Calculated properties

crystal; space group; system; functional; remark; result
Li4TeO5; P-1; -4.5% biaxial strain in the (010) plane; PBEsol; -; "hole conductivity effective mass (directional harmonic mean) 1.780 mₑ; strain energy per atom 24.66 meV atom⁻¹; average in-plane stress (σxx + σyy)/2 (tensile > 0) -9.616 GPa"
HfSnS4; No. 164; -; PBE+D3(BJ); -; "Hill shear modulus 25.12 GPa; isotropic Young's modulus in the Voigt–Reuss–Hill (VRH) scheme 61.53 GPa; single-crystal elastic constant C11 135.9 GPa; single-crystal elastic constant C12 29.69 GPa; single-crystal elastic constant C13 9.98 GPa"
Nb3I8; -; sheet; LDA; doubtful: the average over energy may be far from the value at the Fermi level itself, and can even change the other way; density of states N(E) averaged over approximately EF ± 0.2 eV 0.489 states/eV per atom
BST 50/50; No. 38; +2.4% biaxial strain in the (001) plane; r2SCAN; without LO-TO splitting; maximum zone-center phonon frequency (no LO-TO splitting) 654 cm^-1